DFT results

Q: What does ωB97X-D3(BJ) give for RhH(PF3)3 + Si2H6 → RhH(SiH3)2(PF3)3 (gas phase, oxidative addition)?
A: The Hirshfeld charge q_Rh in reactant 1 is -0.06 e, the r_Si–Si (reacting bond, reactant 2) is 2.33 angstrom, the Mayer bond order of the reacting Si–Si bond in the second reactant is 0.95 and the Hirshfeld stockholder charge on the Si atom where the second reactant reacts is 0.2 e.